transition-state theory on r2SCAN+rVV10 predicts that benzotriazole adsorbed on amorphous HfO2 with 6.7 OH per nm² (1.19 nm² cell, gas at 10 Pa) (remark: not checked against measurements; one patch of a glass that a learned potential made) has a common logarithm of the fraction of sites occupied by the intact molecule at equilibrium at 250 °C, disregarding reactions of -0.2. r2SCAN with HSE06 band edges gives iridium incorporated on the silicon sublattice in α-quartz silicon dioxide (space group P3221) (remark: a further charge may be stable; the carriers may be the host's own; a charge may not be stable) a highest stable defect charge state of 2 e. vdW-DF2 predicts that clean NiSi(010) with adsorbed HfCl4, face indexed in Pnma with b the shortest axis (associative (non-dissociative) adsorption at 0.89 nm⁻²) (remark: not checked against measurements; the thin slab distorts; the surface is metastable, as it has a lower form) has a ΔE_ads (negative means binding) of -0.49 eV. r2SCAN ΔSCF gives the magnesium–vacancy complex (Mg_Ga–V_N) in wurtzite gallium(III) nitride (space group P63mc) (charge +2, atom: Mg with 3 N at 1.96 to 1.97 Å, part of the defect) (remark: such values missed their lab check, which had only other elements; the frozen core may make Mg's shifts 10 to 20% too large) a Mg 2p XPS chemical shift vs. Mg on the Ga site (q = -1) of 2.01 eV, a Mg 2p initial-state CLS vs. Mg_Ga (q = -1) of 1.99 eV and a final-state contribution to the Mg 2p core-level shift relative to Mg on the Ga site in charge state -1 of 0.02 eV. RPBE//rev-vdW-DF2 gives Ru(CH2CHCH2)* → Ru* + CH2CHCH2* on the Ru(0001) surface a barrier height from the adsorbed reactant to the transition state of 1.02 eV. r2SCAN predicts that Cu self-diffusion along the Σ5 (310)[001] symmetric tilt grain boundary in fcc Cu (remark: this method missed its lab check) has a VFE of Cu of 0.68 eV and a Cu self-interstitial formation energy of 0.31 eV. r2SCAN gives an O atom (bonded to 2 In, 1 Ga and 1 Zn; to 3 In, 1 Ga and 1 Zn without the defect; 2.87 Å from the defect) at an O vacancy (charge 0; the missing O was bonded to 3 In and 1 Ga; nearest metals In at 1.8 Å, In at 2.0 Å, In at 2.2 Å, Ga at 2.4 Å and Ga at 3.3 Å) in amorphous InGaZnO4 (remark: such values missed their lab check; a learned potential made the glass) a ¹⁷O quadrupolar coupling constant C_Q of 1.22 MHz and an electric field gradient asymmetry parameter of 0.85. r2SCAN gives an interstitial O2 molecule in a-GaZnO with Ga:Zn = 1:1 (charge -2, as a peroxide ion, with O bonded to Zn at 2.00 Å, Ga at 2.14 Å, Zn at 2.36 Å, and O bonded to Ga at 1.95 Å, Zn at 2.02 Å, Zn at 2.16 Å) (remark: a learned potential made the glass) a r(O–O) of 1.452 angstrom, a highest harmonic LVM wavenumber of the defect in a rigid host of 923 cm-1 and an average net Bader charge on that O of -0.71 e. harmonic transition-state theory on rev-vdW-DF2 predicts that the H-transfer step from adsorbed CH3C(CH)OH to the Mo(110) surface, CH3C(CH)OH* → CH3C(CH)O* + H* (remark: this method missed its lab check on barriers) has a lg(k_fwd/s⁻¹) at 200 °C of 10.0, a lg(k_fwd/s⁻¹) at 300 °C of 10.6, a lg(k_fwd/s⁻¹) at 400 °C of 11.0 and a base-10 logarithm of the per-site reverse rate constant in s⁻¹ at 300 °C and unit coverages of 0.4. HSE06 gives interstitial N in HfZrO4 (space group Pc) (polar orthorhombic phase, Hf and Zr in alternate (001) planes, charge -2, spin 1/2, about C1 symmetry, nucleus: Zr with 1 N at 2.11 Å and 7 O at 2.14 to 2.61 Å, 2.11 Å from the atom with the most spin) (remark: this charge is never the stable one; the isotropic part is numerically unsure by about 3 MHz; the isotropic part lacks core polarization) an a_iso(⁹¹Zr) of 13.1 MHz. r2SCAN-D4//PBE0-D3(BJ) gives the gas-phase reaction Zr(MeCp)(OH)3 → Zr(MeCp)(OH)2 + OH (remark: not checked against measurements) a BDE_298 of 483.7 kJ/mol. rev-vdW-DF2//r2SCAN+rVV10 predicts that the reaction O-H* + Mo(NtBu)2(NMe2)2 → O-Mo(NtBu)2(NMe2)* + HNMe2 (Mo(NtBu)2(NMe2)2 = bis(tert-butylimido)bis(dimethylamido)molybdenum) at a full inhibitor layer of aniline (bound by aniline + OH* → C6H6N* + H2O; 4.5 per nm²) on amorphous Al2O3 with 7.2 OH per 100 Å² of surface (in-plane cell area 1.11 nm²) (remark: not checked against measurements; a surface atom is drawn up, over an unknown barrier; crowded by its periodic images; from a constrained structure, not a true saddle; one patch of a glass that a learned potential made; the slab has a lower form) has an Ea from the adsorbed state of 10.88 eV. binary-encounter-Bethe (BEB) theory on Hartree-Fock orbitals with an ωB97M-V threshold predicts that gaseous ZrClBr2 (name: dibromochlorozirconium) (remark: not checked against measurements; Hartree-Fock's electronic state may differ from DFT's) has an electron-impact ionization rate constant (Maxwellian EEDF, Te = 2 eV) of 4.7e-16 m³/s, an electron-impact ionization rate constant (Maxwellian EEDF, Te = 3 eV) of 3.7e-15 m³/s, an electron-impact ionization rate constant (Maxwellian EEDF, Te = 5 eV) of 2.3e-14 m³/s and an electron-impact ionization rate constant (Maxwellian EEDF, Te = 10 eV) of 1.1e-13 m³/s. r2SCAN gives substitutional Mo on the Ru site at the [001](110) unstable stacking fault in ruthenium aluminide (space group Pm-3m) (remark: not checked against measurements; this method probably overstates the magnetism; the straight path's top, though a path that relaxes sideways is lower) a segregation energy at the site closest to the fault plane (negative = bound) of -0.214 eV. PBEsol on HSE06 geometries predicts that iron incorporated on the silicon sublattice in β-silicon nitride (charge -2, spin 2, about Cs symmetry, nucleus: Si with 4 N at 1.66 to 1.76 Å, 3.14 Å from the atom with the most spin, mean of 2 alike) has a Voronoi atomic spin population ρ of 0.016 electrons. RPBE//rev-vdW-DF2 gives O2 on Rh(111) (remark: the same calculation in rev-vdW-DF2 missed its lab check; some starts fell apart, so it may be short-lived) a binding energy to the surface (negative if bound) of -0.92 eV and a formation energy w.r.t. H2O(g) + H2(g) of 3.80 eV. DD-RSH-CAM gives antimony incorporated on the tellurium sublattice in zinc telluride (space group F-43m) (remark: a lower state may be missing; a further charge may be stable; this method missed its lab check) a lowest thermodynamically stable charge state of -1 e. PBEsol gives nickel incorporated on the carbon sublattice in 3C-silicon carbide (+2 charge state, Ni relaxes to an interstitial-like position next to the vacated site) (remark: from a small supercell, whose images affect the defect strongly) an on-site spring constant k_min of nickel in the most compliant direction of 9.6 eV/Å², a Ni self-force constant in the principal direction of intermediate stiffness of 17.4 eV/Å² and an on-site force constant of Ni along the stiffest direction of 17.4 eV/Å². HSE06 on r2SCAN+rVV10 geometries predicts that a free-standing (100)-cut slab of Pbca TiO2 (brookite) containing 5 layers of metal atoms (indices based on a 9.2 × 5.4 × 5.1 Å unit cell, bare surfaces) (remark: this method missed its lab check; the k-mesh can miss a band edge) has an ionization energy from the bulk VBM at the surface with the higher vacuum level of 8.97 eV and an ionisation potential from the bulk valence band maximum at the lower-vacuum-level face of 8.80 eV. transition-state theory on r2SCAN+rVV10 gives one H2 molecule in phosphosilicate glass with one P to eight Si (modelled as Si32P4O74) (remark: not checked against measurements; the glass is a bond-switching model; uncertain by an order of magnitude or more; a real film may be far more permeable) a log10 of the permeability coefficient in mol/(m·s·Pa) at infinite dilution and 25 °C, median over 5 simulation cells of -20.7, a log10 of the permeability coefficient in mol/(m·s·Pa) at infinite dilution and 200 °C, median over 5 simulation cells of -17.9, a log10 of the permeability coefficient in mol/(m·s·Pa) at infinite dilution and 400 °C, median over 5 simulation cells of -16.5 and a log10 of the permeability coefficient in mol/(m·s·Pa) at infinite dilution and 900 °C, median over 5 simulation cells of -14.9. ωB97X-D3(BJ) gives the gas-phase protolysis Ru(C2H5)Cp(CO)2 + CH3OH → Ru(C2H5)(CH3O)(CO)2 + CpH an internuclear separation of the reacting Ru–C bond in the first reactant of 2.25 angstrom, a Mayer bond order of the reacting Ru-C bond in the first reactant of 1.82, a Hirshfeld charge q_Ru in reactant 1 of 0.33 e, a separation between the H and O atoms of the second reactant's reacting bond of 0.96 angstrom and a MBO of the reacting H–O bond in reactant 2 of 0.98. transition-state theory on rev-vdW-DF2//r2SCAN+rVV10 predicts that the reaction HfCp(NMe2)3 → Hf(C5H5)(NMe2)2* + NMe2* (HfCp(NMe2)3 = (cyclopentadienyl)tris(dimethylamido)hafnium) at a full inhibitor layer of 3-hexyne (bound by hexyne → C6H9* + ½ H2; 3.4 per nm²) on bare W(110) (1.48 nm² cell, gas at 10 Pa) (remark: not checked against measurements; from a constrained structure, not a true saddle; the final products' energy is unknown; the inhibitors move aside, over an unknown barrier; with estimated vibrations) has a log10 of the net rate per site in s⁻¹ at 150 °C, ignoring competing reactions of -56.6, a log10 of the net rate per site in s⁻¹ at 250 °C, ignoring competing reactions of -47.1 and a log10 of the net rate per site in s⁻¹ at 350 °C, ignoring competing reactions of -40.7. r2SCAN+rVV10//rev-vdW-DF2 gives the net deposition reaction NbI5 (g) + 13⁄4 SiH2Cl2 (g) -> NbSi2 (s) + 5⁄4 SiI4 (g) + 13⁄2 HCl (g) (remark: this method missed its lab check, putting depositions too far uphill) a reaction energy (electronic) of 3.44 eV, a ΔrG at 200 °C, pi = 1 bar for every gas of 1.41 eV, a ΔrG at 300 °C, pi = 1 bar for every gas of 1.01 eV and a ΔrG at 400 °C, pi = 1 bar for every gas of 0.61 eV. PBE0-D3(BJ) predicts that the gas-phase reaction CH3CHO → CH3 + HCO has a molar reaction enthalpy at 298 K of 352.2 kJ/mol and a reaction entropy at 298 K and 1 bar of 157 J/(mol K).